Computed values

Ag₃CuZnBeSi₂Se₇S (P1)
functional: HSE06 with spin-orbit coupling
electron density-of-states effective mass on the n side: 0.21 mₑ
calculated excess of the smallest direct bandgap over the fundamental bandgap: 0.00 eV